## RhPd3Bi8 (P2/m)
r2SCAN+rVV10 results
formation energy: -0.21 eV/atom